formula  symmetry  functional  result
rhombohedral LiYSe<sub>2</sub>  R-3m  r²SCAN  elastic constant (C11) 100 GPa; elastic constant (C12) 27.2 GPa; elastic constant (C13) 20.1 GPa; elastic constant (C33) 69.0 GPa; elastic constant (C44) 18.9 GPa; elastic constant (C14) -3.5 GPa
C16H16BrNO5  P21  r²SCAN+rVV10  energy of formation -0.23 eV/atom
cubic HfNiPtGa  F-43m  r²SCAN  interband ε2 (0.5 eV) 46; interband ε2 (0.75 eV) 49; interband ε2 (1 eV) 32; interband ε2 (1.25 eV) 17; interband ε2 (1.5 eV) 11; interband ε2 (2 eV) 13
hexagonal Hf<sub>4</sub>AuGeN<sub>2</sub>  P-6m2  r²SCAN  unscreened plasma energy of free electrons 3.78 eV; least unscreened plasma energy over polarisations 2.14 eV; lowest plasmon 15.60 eV; plasmonic quality −ε1/ε2 at 633 nm 0.26; sunlight absorbed by an opaque piece 39 %; daylight through a 10 nm film 25 %
Na5AcO4  C2/m  r²SCAN  calculated least direct gap with spin-orbit coupling 2.67 eV
LaMgON  Pmc21  r²SCAN shifted to the HSE06 gap  refractive index at 589 nm (along a) 2.32; refractive index at 589 nm (along b) 2.37; refractive index at 589 nm (along c) 2.41
monoclinic Cs<sub>3</sub>PuO<sub>4</sub>(OH)<sub>2</sub>·H<sub>2</sub>O  P2<sub>1</sub>/c  r²SCAN  electron density of states mass 16 m_e; effective density of conduction states at 300 K 1.7e+21 per cm³; distance to the next conduction band of its spin 0.00 eV; distance to the conduction bottom of the other spin 0.07 eV; hole density of states mass 27 m_e; effective density of valence states at 300 K 3.6e+21 per cm³
rhombohedral KYS<sub>2</sub>  R-3m  r²SCAN+SOC  valence spin splitting 0.00 meV; valence spin splitting coefficient α 0.00 eV Å; conduction spin splitting 0.00 meV; conduction spin splitting coefficient α 0.00 eV Å
Ba2Pt6SnSi  C2/m  r²SCAN  interband ε2 (3 eV) 12; interband ε2 (5 eV) 5.1
monoclinic Zr<sub>2</sub>Ti<sub>4</sub>N<sub>3</sub>S<sub>3</sub>  C2/c  r²SCAN  field gradient Vzz (Zr) -1.30 ×10²¹ V/m²; field gradient's asymmetry (Zr) 0.95; quadrupole coupling size (Zr) 5.55 MHz; highest NQR line (Zr) 1.48 MHz
orthorhombic YbPdZn  Pnma  r²SCAN  plasma frequency 3.64 eV; rms Fermi velocity 3.89 ×10⁵ m/s; resistivity times mean free path 15.4 ×10⁻¹⁶ Ω m²; lowest plasma frequency 3.16 eV; highest plasma frequency 4.03 eV; resistivity times mean free path along best axis 12.4 ×10⁻¹⁶ Ω m²
tetragonal LaNi<sub>4</sub>In<sub>6</sub>  I-42m  r²SCAN  states at the Fermi level 0.32 per eV per atom
orthorhombic Sr<sub>3</sub>Ni<sub>4</sub>Sn<sub>4</sub>  Immm  r²SCAN  reflectance (450 nm) 41 %; reflectance (550 nm) 51 %; reflectance (633 nm) 51 %; reflectance (650 nm) 53 %
cubic NbRhIrZn  F-43m  r²SCAN  wavelength (dip in reflectance) 520 nm; reflectance (dip in reflectance) 45 %
La6BiSe5  C2/m  r²SCAN+rVV10  reflectance (450 nm) 24 %; reflectance (550 nm) 23 %; reflectance (633 nm) 13 %; reflectance (650 nm) 13 %
rhombohedral Rb<sub>2</sub>NaRh<sub>3</sub>F<sub>12</sub>  R-3m  r²SCAN  hole mass (in the ab plane) 6.4 m_e; hole mass (along c) 29 m_e
monoclinic CaPb<sub>2</sub>Sn<sub>3</sub>Te<sub>6</sub>  C2/m  r²SCAN+rVV10  energy of formation -0.60 eV/atom
orthorhombic Zr<sub>7</sub>Ni<sub>10</sub>  Cmce  r²SCAN  states at the Fermi level 0.70 per eV per atom
orthorhombic SO<sub>2</sub>Cl<sub>2</sub>  Fdd2  r²SCAN+rVV10 shifted to the HSE06 gap  onset of direct absorption at 1 per μm 5.61 eV; calculated onset above band gap 0.10 eV; onset of direct absorption at 10 per μm 6.06 eV; direct absorption at 589 nm 0.00 per μm; efficiency of an ideal solar cell 0.5 μm thick by direct absorption 0.0 %
Ba2La3Cr3Ti2O15  Cmmm  r²SCAN+U  electron density of states mass 5.7 m_e; effective density of conduction states at 300 K 3.4e+20 per cm³; distance to the next conduction band of its spin 0.00 eV; hole mass 6.2 m_e; hole density of states mass 10 m_e; effective density of valence states at 300 K 8.3e+20 per cm³
rhombohedral AcAlH<sub>6</sub>  R-3m  r²SCAN  mean Bader charge (Ac) 2.08 e; mean Bader charge (Al) 2.36 e; mean Bader charge (H) -0.74 e
tetragonal Cs<sub>2</sub>ZnPdCl<sub>6</sub>  I4/mmm  r²SCAN+rVV10  electrons per atom (filled shells, Cs 5p) 6.0; band centre from the valence band top (filled shells, Cs 5p) -6.86 eV; electrons per atom (filled shells, Zn 3d) 10; band centre from the valence band top (filled shells, Zn 3d) -6.50 eV; electrons per atom (filled shells, Pd 4d) 8.8; band centre from the valence band top (filled shells, Pd 4d) -1.67 eV
tetragonal BaIr<sub>4</sub>Sn<sub>6</sub>  I-42m  r²SCAN  field gradient Vzz (Ba) 17.7 ×10²¹ V/m²; field gradient's asymmetry (Ba) 0.00; quadrupole coupling size (Ba) 101 MHz; highest NQR line (Ba) 50.5 MHz
tetragonal ScFePd<sub>4</sub>Ga<sub>2</sub>  P4/mmm  r²SCAN  net moment 0.00 μB/atom